{"formula": "C-substituted GaSb (F-43m, Sb-site dopant fraction 6.25%, dopant concentration 1.1×10²¹ cm⁻³)", "case": "non-SOC calculation, ordered array of charge-neutral dopants, undoped r2SCAN+rVV10 cell parameters", "xc": "HSE06 on r²SCAN geometries", "remark": "not checked against measurements", "Fermi velocity relative to that of the undoped band, corrected for supercell zone folding": 0.96, "Bloch spectral weight of the unfolded band at the Fermi level E_F [%]": 85, "C band character at E_F [%]": 1.1, "band weight on replaced host atom (undoped, at FS) [%]": 4.8}
{"formula": "Zn-substituted GaP (F-43m, Ga-site dopant fraction 6.25%, dopant concentration 1.5×10²¹ cm⁻³)", "case": "periodically doped with neutral impurities, r2SCAN cell parameters from before doping, excluding SOC", "xc": "HSE06 on r²SCAN geometries", "remark": "not checked against measurements", "Fermi velocity relative to that of the undoped band, corrected for supercell zone folding": 1, "Bloch spectral weight of the unfolded band at the Fermi level E_F [%]": 88, "Zn band character at E_F [%]": 4.0, "band weight on replaced host atom (undoped, at FS) [%]": 1.8}
{"formula": "GaAlAs2 (space group P-4m2) in which Se replaces 1.56% of the As atoms (3.4×10²⁰ cm⁻³)", "case": "ordered alloy, neutral dopants in a periodic supercell, undoped r2SCAN lattice parameters, without SOC", "xc": "r²SCAN", "remark": "not checked against measurements", "Fermi velocity relative to that of the undoped band, corrected for supercell zone folding": 1, "Bloch spectral weight of the unfolded band at the Fermi level E_F [%]": 91, "Se band character at E_F [%]": 2.5, "band weight on replaced host atom (undoped, at FS) [%]": 0.6}
{"formula": "MgZnO2 (Pmc2₁) with 12.5% Ga substitution for Mg (2.6×10²¹ cm⁻³)", "case": "ordered alloy, neutral dopants in a periodic supercell, undoped r2SCAN lattice parameters, without SOC", "xc": "r²SCAN", "remark": "not checked against measurements", "Fermi velocity relative to that of the undoped band, corrected for supercell zone folding": 0.99, "Bloch spectral weight of the unfolded band at the Fermi level E_F [%]": 92, "Ga band character at E_F [%]": 7.1, "band weight on replaced host atom (undoped, at FS) [%]": 1.0}
{"formula": "AlSb (F-43m) with Si on 3.12% of the Sb sites (5.4×10²⁰ cm⁻³)", "case": "periodic array of neutral dopants, at the undoped r2SCAN+rVV10 lattice, no spin-orbit coupling", "xc": "LAK on r²SCAN geometries", "remark": "not checked against measurements", "Fermi velocity relative to that of the undoped band, corrected for supercell zone folding": 0.99, "Bloch spectral weight of the unfolded band at the Fermi level E_F [%]": 99, "Si band character at E_F [%]": 2.3, "band weight on replaced host atom (undoped, at FS) [%]": 2.7}
{"formula": "Mg-substituted BAs (F-43m, B-site dopant fraction 6.25%, dopant concentration 2.3×10²¹ cm⁻³)", "case": "periodically doped with neutral impurities, r2SCAN cell parameters from before doping, excluding SOC", "xc": "HSE06 on r²SCAN geometries", "remark": "not checked against measurements; the mass is rough, as the band is strongly mixed", "Fermi velocity relative to that of the undoped band, corrected for supercell zone folding": 0.90}
{"formula": "β-Ga2O3 (space group C2/m) doped with 1.6×10²¹ cm⁻³ As (4.17% substitution on the Ga sublattice)", "case": "ordered neutral dopants, site CN = 6 (O neighbors), undoped-host lattice (r2SCAN), site sym. m, w/o SOC", "xc": "LAK on r²SCAN geometries", "remark": "not checked against measurements; another form is close in energy, and other methods may prefer it", "conduction band velocity normalized to the undoped band's at the level one electron per dopant would reach (corrected for the dopant array's band folding)": 0.95, "spectral weight of the unfolded conduction band at the hypothetical E_F for n = N_dopant [%]": 88, "As contribution to the conduction band at the energy reached by filling it with one electron per dopant [%]": 2.0, "contribution of the replaced host atom to the conduction band before doping, at the Fermi level for one electron per dopant [%]": 2.1}
{"formula": "CdSe:I (wurtzite, P6₃mc) with I replacing 2.78% of the Se atoms (4.9×10²⁰ cm⁻³)", "case": "non-SOC calculation, ordered array of charge-neutral dopants, undoped r2SCAN+rVV10 cell parameters", "xc": "r²SCAN", "remark": "not checked against measurements", "Fermi velocity relative to that of the undoped band, corrected for supercell zone folding": 0.99, "Bloch spectral weight of the unfolded band at the Fermi level E_F [%]": 99, "I band character at E_F [%]": 1.2, "band weight on replaced host atom (undoped, at FS) [%]": 1.5}
{"formula": "GaP (F-43m) with Be on 3.12% of the Ga sites (7.7×10²⁰ cm⁻³)", "case": "periodic array of neutral dopants, at the undoped r2SCAN lattice, no spin-orbit coupling", "xc": "r²SCAN", "remark": "not checked against measurements", "Fermi velocity relative to that of the undoped band, corrected for supercell zone folding": 0.99, "Bloch spectral weight of the unfolded band at the Fermi level E_F [%]": 99, "Be band character at E_F [%]": 0.7, "band weight on replaced host atom (undoped, at FS) [%]": 0.8}
{"formula": "Zn2SnO4 (P4122) with Ti on 12.5% of the Zn sites (3.1×10²¹ cm⁻³)", "case": "periodic array of neutral dopants, site beside 6 O, at the undoped r2SCAN lattice, no spin-orbit coupling", "xc": "HSE06 on r²SCAN geometries", "remark": "not checked against measurements", "Fermi velocity relative to that of the undoped band, corrected for supercell zone folding": 0.95, "Bloch spectral weight of the unfolded band at the Fermi level E_F [%]": 94, "Ti band character at E_F [%]": 2.2, "band weight on replaced host atom (undoped, at FS) [%]": 1.8}
{"formula": "GaAlAs2 (space group P-4m2) in which Be replaces 3.12% of the Ga atoms (3.4×10²⁰ cm⁻³)", "case": "ordered alloy, neutral dopants in a periodic supercell, undoped r2SCAN lattice parameters, without SOC", "xc": "r²SCAN", "remark": "not checked against measurements", "Fermi velocity relative to that of the undoped band, corrected for supercell zone folding": 0.99, "Bloch spectral weight of the unfolded band at the Fermi level E_F [%]": 98, "Be band character at E_F [%]": 0.5, "band weight on replaced host atom (undoped, at FS) [%]": 0.4}
{"formula": "Be-doped AlP (F-43m, 7.6×10²⁰ cm⁻³, 3.12% of Al sites substituted)", "case": "periodically doped with neutral impurities, r2SCAN cell parameters from before doping, excluding SOC", "xc": "r²SCAN", "remark": "not checked against measurements", "Fermi velocity relative to that of the undoped band, corrected for supercell zone folding": 0.99, "Bloch spectral weight of the unfolded band at the Fermi level E_F [%]": 96, "Be band character at E_F [%]": 1.3, "band weight on replaced host atom (undoped, at FS) [%]": 0.5}
{"formula": "CdSe:Br (wurtzite, P6₃mc) with Br replacing 1.39% of the Se atoms (2.4×10²⁰ cm⁻³)", "case": "non-SOC calculation, ordered array of charge-neutral dopants, undoped r2SCAN+rVV10 cell parameters", "xc": "r²SCAN", "remark": "not checked against measurements", "Fermi velocity relative to that of the undoped band, corrected for supercell zone folding": 0.99, "Bloch spectral weight of the unfolded band at the Fermi level E_F [%]": 99, "Br band character at E_F [%]": 0.6, "band weight on replaced host atom (undoped, at FS) [%]": 0.7}
{"formula": "Si3Ge:V (P-4m2, [V] = 7.5×10²⁰ cm⁻³, 2.08% of Si sites)", "case": "ordered alloy, periodic neutral dopants, 2Si+2Ge neighbor site, undoped r2SCAN lattice parameters, site sym. mm2, w/o SOC", "xc": "LAK on r²SCAN geometries", "remark": "not checked against measurements; another form is close in energy, and other methods may prefer it", "conduction band velocity normalized to the undoped band's at the level one electron per dopant would reach (corrected for the dopant array's band folding)": 0.70, "spectral weight of the unfolded conduction band at the hypothetical E_F for n = N_dopant [%]": 60, "V contribution to the conduction band at the energy reached by filling it with one electron per dopant [%]": 32, "contribution of the replaced host atom to the conduction band before doping, at the Fermi level for one electron per dopant [%]": 1.5}
{"formula": "ZnTe (F-43m) with I on 1.56% of the Te sites (2.8×10²⁰ cm⁻³)", "case": "periodic array of neutral dopants, at the undoped r2SCAN+rVV10 lattice, no spin-orbit coupling", "xc": "r²SCAN", "remark": "not checked against measurements", "Fermi velocity relative to that of the undoped band, corrected for supercell zone folding": 0.98, "Bloch spectral weight of the unfolded band at the Fermi level E_F [%]": 98, "I band character at E_F [%]": 1.5, "band weight on replaced host atom (undoped, at FS) [%]": 0.7}
{"formula": "γ-InSe (R3m) with 3.12 at.% of the Se sublattice occupied by As (5.3×10^20 cm^-3)", "case": "bulk layered crystal, periodic neutral dopants, site beside 3 In (lower half of its layer, along z), undoped r2SCAN+rVV10 lattice, site symmetry 3m, no SOC", "xc": "LAK on r²SCAN+rVV10 geometries", "remark": "not checked against measurements; another form is close in energy, and other methods may prefer it; the mass is rough, as the band is strongly mixed", "Fermi velocity relative to that of the undoped band, corrected for supercell zone folding": 0.97}
{"formula": "MgZnO2 (Pmc21) with Si on 3.12% of the Zn sites (6.6×10²⁰ cm⁻³)", "case": "ordered alloy, periodic array of neutral dopants, at the undoped r2SCAN lattice, no spin-orbit coupling", "xc": "TASK on r²SCAN geometries", "remark": "not checked against measurements", "Fermi velocity relative to that of the undoped band, corrected for supercell zone folding": 1, "Bloch spectral weight of the unfolded band at the Fermi level E_F [%]": 94, "Si band character at E_F [%]": 0.4, "band weight on replaced host atom (undoped, at FS) [%]": 1.1}
{"formula": "Si-doped GaSb (F-43m, 2.7×10²⁰ cm⁻³, 1.56% of Ga sites substituted)", "case": "non-SOC calculation, ordered array of charge-neutral dopants, undoped r2SCAN+rVV10 cell parameters", "xc": "r²SCAN", "remark": "not checked against measurements", "Fermi velocity relative to that of the undoped band, corrected for supercell zone folding": 0.96, "Bloch spectral weight of the unfolded band at the Fermi level E_F [%]": 97, "Si band character at E_F [%]": 4.5, "band weight on replaced host atom (undoped, at FS) [%]": 0.8}
{"formula": "BP (F-43m) with Sn on 1.56% of the B sites (6.7×10²⁰ cm⁻³)", "case": "periodic array of neutral dopants, at the undoped r2SCAN lattice, no spin-orbit coupling", "xc": "HSE06 on r²SCAN geometries", "remark": "not checked against measurements", "Fermi velocity relative to that of the undoped band, corrected for supercell zone folding": 1, "Bloch spectral weight of the unfolded band at the Fermi level E_F [%]": 87, "Sn band character at E_F [%]": 4.5, "band weight on replaced host atom (undoped, at FS) [%]": 0.6}
{"formula": "Hf-substituted In2O3 (Ia-3, 1.56% of In atoms replaced, dopant density 4.8×10²⁰ cm⁻³)", "case": "periodic supercell, dopant charge state q = 0, site next to 6 O, undoped r2SCAN cell parameters, site point group 2, SOC not included", "xc": "r²SCAN", "remark": "not checked against measurements; another form is close in energy, and other methods may prefer it", "Fermi velocity relative to that of the undoped band, corrected for supercell zone folding": 0.99, "Bloch spectral weight of the unfolded band at the Fermi level E_F [%]": 99, "Hf band character at E_F [%]": 0.3, "band weight on replaced host atom (undoped, at FS) [%]": 0.9}